Calculations on the initial uptake of HfCl4 after the inhibitor thiophene (100 Pa; a layer with a one-molecule gap in each cell wherever it stays) on clean tungsten (110) versus OH-terminated amorphous SiO2 (4.1 OH/nm²) (gas-phase precursor at a pressure of 10 Pa) with transition-state theory on optB88-vdW//r²SCAN+rVV10 (no better than guessing on published processes) (remark: r2SCAN+rVV10 missed its lab check on sticking probabilities; first steps on ideal surfaces, not a film's selectivity; one patch of a glass that a learned potential made; the limits are for a further step that takes 1 s or no time; the slab has a lower form; this approach missed its lab check on selectivity; uptake on W(110) may be too high) yield a lower limit of log10 of the uptake rate on W(110) over that on SiO2 (350 °C) of -3.6 and a upper limit of log10 of the uptake rate on W(110) over that on SiO2 (350 °C) of 0.1.